Calculated properties

When the reaction Cl(g) → Cl(surface) on Ta(110) slab, initially bare, with Cl surface coverage of 4.3 atoms per square nanometre (0.92 nm² cell) is calculated with r²SCAN+rVV10 (remark: this method missed its lab check), the mean reaction energy (from zero up to this coverage) is -5.03 eV. When an O atom (bonded to 4 In; 2.81 Å from the defect) at an O vacancy holding one H (charge -1; as H on metal; the missing O was bonded to 3 In and 1 Zn; nearest metals In at 1.9 Å, Zn at 2.2 Å, In at 2.3 Å, In at 2.5 Å and Ga at 3.2 Å) in amorphous 4:1:1 indium-gallium-zinc oxide is calculated with HSE06 on r²SCAN geometries (remark: such values missed their lab check; a learned potential made the glass; it may ionize in a larger cell; metals trap two of the electrons, and in HSE06 such forms are almost never as stable as charge +1), the quadrupole coupling C_Q of ¹⁷O is 3.29 MHz. We ran r2SCAN on near-interfacial oxygen vacancy in the GeO2/Ge(001) system (0.4 Å into the amorphous GeO2 from interface 1, at a site bonded to 2 Ge) (remark: one site in one model; shallow levels aren't counted) and found that its stable charge across the gap of Ge is 0.00 e. We ran r2SCAN on Cd on Ti's site in tetragonal SrTiO3 (I4/mcm) (net spin 1 μB at charge -1 and 0 μB at charge -2) (remark: one charge is never the lowest (negative U); one charge would lose its carrier to a band; depends on the cell's size; may include a distortion of the host itself; such barriers missed their lab check, and real ones can be far lower) and found that its classical capture barrier from the configuration-coordinate curves (electron capture at charge -1) is 0.90 eV. When CH2CHCC adsorbed on the TiSi2 (131) facet terminated by silicon and titanium (C54 structure, a axis shortest, c axis longest) is calculated with r²SCAN+rVV10//rev-vdW-DF2 (remark: the same calculation in rev-vdW-DF2 missed its lab check), the formation energy (against CH4(g) and H2(g)) is 4.49 eV. We ran DD-RSH-CAM on a Pb-on-Al substitution in Al8SbAs7 (F-43m) (an ordered alloy, on the 16e site with 4 As neighbours at a mean 2.48 Å) (remark: spin-orbit coupling matters here, and is left out; this method missed its lab check) and found that its transition level above valence band (+1/0) is 1.31 eV and its transition level below conduction band (+1/0) is 0.48 eV. We ran ωB97M-V/SMD//B3LYP-D4 on the acid hydrolysis reaction of SiF3-OSn(OH)3 with H3O⁺ (aqueous Si–O cleavage, Sn silicate cluster model) (3 further explicit waters, etchant at 1 mol/L, associative path) (remark: this method missed its lab check; a structure keeps a stray imaginary mode; includes the metal's uptake of water; the metal may hold too few waters; forms with a further bridge, which can be much lower, were left out) and found that its electronic energy of the second transition state relative to the separated reactants (2 H transfers) is -82.7 kJ/mol. We ran r²SCAN-D4//ωB97X-D3(BJ) on gaseous NbH(CO)4 and found that its energy of the triplet relative to the singlet is 47.2 kJ/mol. We ran PBE0-D3(BJ)/SMD//B3LYP-D4 on the aqueous cleavage of the Si-O bond of Si(OH)2F-OSi(OH)3 (a cluster model of SiO2) by H3PO4 (4 further explicit waters, etchant at 1 mol/L, associative path) (remark: this method missed its lab check) and found that its Gibbs energy of the product complex relative to the separated reactants (25 °C) is 21.9 kJ/mol. When the gas-phase formation of ReHF5 and AlH2F from ReF6 and AlH3 via ligand exchange is calculated with ωB97M-V//ωB97X-D3(BJ) (remark: not checked against measurements; strong spin-orbit coupling is left out), the reaction enthalpy at 298 K is -104.9 kJ/mol, the Gibbs energy of reaction at 100 °C and 1 bar is -118.4 kJ/mol, the Gibbs energy of reaction at 200 °C and 1 bar is -122.0 kJ/mol, the Gibbs energy of reaction at 300 °C and 1 bar is -125.5 kJ/mol and the Gibbs energy of reaction at 400 °C and 1 bar is -128.9 kJ/mol. When the reaction IrCp(CO)2* → Ir(cyclo[CCHCHCHCH])(CO)2* + H* on Si-terminated IrSi(011) (axes b < a < c) is calculated with harmonic transition-state theory on RPBE//rev-vdW-DF2 (remark: an adsorbate's ring lies on the surface, and has nearly left its metal), the log10 of the backward rate constant in s⁻¹ (300 °C, per site at unit coverages) is 4.4. When ZrO2, orthorhombic Pbca, antipolar, V_O site fraction 3.12%, uncompensated (clamped to the polar phase's (111) plane at -2% biaxial strain, in its own lowest orientation, Zr32O62 cell) is calculated with r²SCAN+rVV10, the effective coordination number of Zr is 6.6, the mean bond length of Zr is 2.133 Å, the effective coordination number of O is 3.4 and the mean bond length of O is 2.131 Å. When Mo_i in amorphous Na2Si2O5 (charge 0, mean over cells) is calculated with r2SCAN (remark: a learned potential made the glass), the Bader charge of Mo (at the start of migration) is 1.25 e, the net spin moment (at the start of migration) is 2 μB, the distance from Mo to its nearest atom (at the start of migration) is 1.88 Å and the strain energy of the glass (at the start of migration) is 9.28 eV. When a substrate-free layer, 0.64 nm thick, parallel to the (100) plane of ditungsten nitride (I41/amd) (3 atomic layers, 300 K, current along [010]) is calculated with PBEsol + non-self-consistent spin-orbit coupling on rescaled r²SCAN geometries (remark: not checked against measurements), the ballistic conductance per width is 5.46 G₀/nm, the ballistic conductance per cross-sectional area is 0.659 ×10¹⁵ S/m², the ratio to the bulk's ballistic conductance per area is 0.741 and the ratio to the bulk's conductivity (at the same constant relaxation time) is 0.539. When polar orthorhombic (Pca21) HfO2 with Tb on 6.25% of the cation sites and compensating vacancies on 1.56% of the O sites (stress-free, one quasi-random Hf30Tb2O63 cell) is calculated with r2SCAN (remark: not checked against measurements), the lattice constant a is 5.266 Å, the lattice constant b is 5.048 Å and the lattice constant c is 5.091 Å. When the Zn-Sb pair (Zn_Sn–Sb_Sn) in rutile stannic oxide (P42/mnm) (in its lowest form at each charge) is calculated with HSE06 (remark: the supercell may bias an open shell's anisotropy; not checked against measurements), the slope of the formation energy with tensile biaxial strain in the (001) plane (charge 0) is -7 meV/% and the slope of the formation energy with tensile strain under uniaxial stress along [100] (charge 0) is -1 meV/%.